First-principles data

| crystal | symmetry | theory | largest single-site spin moment (m_max) [μB] |
|---|---|---|---|
| barium ruthenium nickel oxide Ba₃RuNiO₇ | I4mm, #107 | PBE+U | 1.580 |